1. ZnPd5As (space group P4/mmm): r²SCAN formation enthalpy -0.4 eV per atom
2. Tl3InH4S4 (space group P1): LDA (remark: doubtful: it includes the strain energy of another functional's geometry) formation enthalpy -0.2 eV per atom
3. Pb2SnSeTe2 (space group Imm2): HSE06 formation enthalpy -0.4 eV per atom
4. Sc2RhPt (space group P4/mmm): r2SCAN+rVV10 formation enthalpy -1.2 eV per atom
5. ordered Na0.5Rb0.5BiS2 (space group C2): PET-OMAD-S (machine-learned potential) formation enthalpy -0.7 eV per atom
6. Cu4PtAl5 (space group P4/mmm): r2SCAN+rVV10 (remark: doubtful: it includes the strain energy of another functional's geometry) formation enthalpy -0.4 eV per atom
7. ordered KBr0.25Cl0.75 (space group Imm2): r²SCAN formation enthalpy -2.1 eV per atom
8. PbSnSTe (space group P2/m): PBEsol formation enthalpy -0.4 eV per atom
9. In2Al3N2Sb3 (space group R3m): PET-OMat-S (machine-learned potential) formation enthalpy 0.1 eV per atom
10. Cd6SeTe5 (space group P3m1): r²SCAN formation enthalpy -0.6 eV per atom
11. Mg3Y6Al2In (space group Immm): PET-OMat-S (machine-learned potential) formation enthalpy -0.3 eV per atom
12. NaMg2InSeS3 (space group Cm): PET-OMAD-S (machine-learned potential) formation enthalpy -1.1 eV per atom
13. AgCuIn2S4 (space group I-42m): HSE06 formation enthalpy -0.6 eV per atom
14. AlSiTe3 (space group C2/m): r2SCAN+rVV10 formation enthalpy -0.3 eV per atom
15. ordered LiCd0.5Zn0.5Sb (space group R3m): PBEsol formation enthalpy -0.3 eV per atom
16. LaCuN (space group P42/mmc): rSCAN (remark: doubtful: it includes the strain energy of another functional's geometry) formation enthalpy -0.8 eV per atom
17. La2Ti4PdRh3 (space group Amm2): PBEsol (remark: doubtful: it relaxed to a cell whose proportions differ from the given one's by over 8%) formation enthalpy -0.6 eV per atom
18. Ca2CdO3 (space group P-3m1): LDA formation enthalpy -2.7 eV per atom
19. Ag2ZnSnS3Se (space group Cm): LDA formation enthalpy -0.4 eV per atom
20. SrHOBr (space group P63mc): HSE06 formation enthalpy -2.1 eV per atom
21. Mo3Pd (space group Pm-3n): PBEsol formation enthalpy 0.1 eV per atom
22. TaHfS3Se (space group P3m1): rVV10 formation enthalpy -1.3 eV per atom
23. Nb2GaC MAX phase (space group P63/mmc): WC (remark: doubtful: it includes the strain energy of another functional's geometry) formation enthalpy -0.6 eV per atom
24. CsRbGeBr3Cl (space group I4mm): r²SCAN formation enthalpy -1.6 eV per atom
25. ScZrTi2P2 (space group I4mm): LAK (remark: doubtful: it includes the strain energy of another functional's geometry) formation enthalpy -1.2 eV per atom
26. Cd3MgSe4 (space group R3m): PET-OMat-S (machine-learned potential) formation enthalpy -0.8 eV per atom
27. BeZn3SeS3 (space group Pmm2): r2SCAN+D3(BJ) formation enthalpy -1.0 eV per atom
28. In7P4As3 (space group R3m): PBEsol formation enthalpy -0.2 eV per atom
29. BaSr2Sc4O9 (space group R-3m): PBEsol formation enthalpy -3.3 eV per atom
30. Mg2Hf2Zr (space group I4/mmm): r²SCAN formation enthalpy 0.0 eV per atom
31. SrLaAsS (space group R3m): vdW-DF-cx formation enthalpy -2.0 eV per atom
32. YZrIn (space group I4mm): r2SCAN+SOC formation enthalpy -0.3 eV per atom